tetragonal HfZrZn₂Ga₄ (#139), +1% biaxial strain in the (110) plane
functional: BLYP
electronic DOS in a window of about ±0.2 eV centered on the Fermi energy: 0.284 states/eV per atom